First-principles data

[r2SCAN] Ni3Au2Zn4 in C2/m: elastic stiffness constant C11 = 215 GPa, elastic stiffness constant C12 = 144 GPa, elastic stiffness constant C13 = 116 GPa, elastic stiffness constant C22 = 200 GPa, elastic stiffness constant C23 = 138 GPa, elastic stiffness constant C33 = 218 GPa